low-density amorphous structure of InGaZnO₄ at 5.53 grams per cubic centimetre, O atom (bonded to 2 In, 1 Ga and 1 Zn; 3.94 Å from the defect) at an O vacancy holding one H (charge -1; as H on metal; the missing O was bonded to 2 In and 1 Ga; nearest metals Ga at 2.0 Å, In at 2.6 Å, In at 2.9 Å, Ga at 2.9 Å and Zn at 3.3 Å) by LAK on r²SCAN geometries (remark: such values missed their lab check; a learned potential made the glass; metals trap two of the electrons, and in HSE06 such forms are almost never as stable as charge +1) -> ¹⁷O QCC (C_Q) 2.14 MHz